First-principles data

| crystal | system | theory | remark | Gibbs energy barrier at 25 °C (largest rise from the reactants or any minimum reached first) [kJ/mol] |
|---|---|---|---|---|
| aqueous oxidation of the Si-Si bond of SiH2-SiH2 in the ring SiH2(SiH2)3 (a cluster model of amorphous silicon) by H2O2 | 3 further explicit waters, etchant at 1 mol/L, an alternative to the lowest path found, multistep oxidation | DLPNO-CCSD(T)/CBS//B3LYP-D4 plus ωB97M-V/SMD solvation | this method missed its lab check | 119.8 |